Calculated properties

| compound | symmetry | functional | result |
|---|---|---|---|
| AuIr<sub>2</sub>La<sub>6</sub>Te<sub>3</sub> | C2/m, No. 12 | r²SCAN+rVV10 | electric field gradient (EFG) V<sub>zz</sub> at iridium nuclei -6.70 ×10²¹ V/m²; asymmetry parameter η of the Ir EFG tensor 0.45; Ir NQCC (absolute value) 132 MHz; highest-frequency Ir NQR line 68.3 MHz; electric field gradient (EFG) V<sub>zz</sub> at gold nuclei 6.18 ×10²¹ V/m²; asymmetry parameter η of the Au EFG tensor 0.55 |
| BiBrHgO<sub>2</sub> | P2<sub>1</sub>/m, No. 11 | r²SCAN+rVV10 | electric field gradient (EFG) V<sub>zz</sub> at mercury nuclei 21.5 ×10²¹ V/m²; asymmetry parameter η of the Hg EFG tensor 0.29 |
| BGa<sub>2</sub>Ir<sub>2</sub>Sr | P4/mmm, No. 123 | r2SCAN meta-GGA | electric field gradient (EFG) V<sub>zz</sub> at iridium nuclei 21.8 ×10²¹ V/m²; asymmetry parameter η of the Ir EFG tensor 0.05 |
| Cu<sub>2</sub>LaO<sub>2</sub>PuSe<sub>2</sub> | P4mm, No. 99 | r2SCAN meta-GGA | electric field gradient (EFG) V<sub>zz</sub> at lanthanum nuclei 5.90 ×10²¹ V/m²; asymmetry parameter η of the La EFG tensor 0.05; La NQCC (absolute value) 29.4 MHz; highest-frequency La NQR line 6.30 MHz; electric field gradient (EFG) V<sub>zz</sub> at copper nuclei 0.45 ×10²¹ V/m²; asymmetry parameter η of the Cu EFG tensor 0.94 |
| AuMgScSn | Pmmm, No. 47 | r2SCAN meta-GGA | electric field gradient (EFG) V<sub>zz</sub> at gold nuclei 7.87 ×10²¹ V/m²; asymmetry parameter η of the Au EFG tensor 0.05; Au NQCC (absolute value) 104 MHz; highest-frequency Au NQR line 52.0 MHz |
| Ga<sub>5</sub>La<sub>2</sub>Pt<sub>4</sub> | Fmmm, No. 69 | r2SCAN meta-GGA | electric field gradient (EFG) V<sub>zz</sub> at platinum nuclei -11.4 ×10²¹ V/m²; asymmetry parameter η of the Pt EFG tensor 0.67 |
| AlPt<sub>2</sub>Zn | P4/mmm, No. 123 | r2SCAN meta-GGA | electric field gradient (EFG) V<sub>zz</sub> at platinum nuclei 14.4 ×10²¹ V/m²; asymmetry parameter η of the Pt EFG tensor 0.18 |
| GeIrTb | Pnma, No. 62 | r2SCAN meta-GGA | electric field gradient (EFG) V<sub>zz</sub> at iridium nuclei 13.9 ×10²¹ V/m²; asymmetry parameter η of the Ir EFG tensor 0.86; Ir NQCC (absolute value) 275 MHz; highest-frequency Ir NQR line 153 MHz |